1. ordered Mg0.4Zn0.6Te (I-4m2): optB86b-vdW (remark: doubtful: it includes the strain energy of another functional's geometry) enthalpy of formation -0.58 eV per atom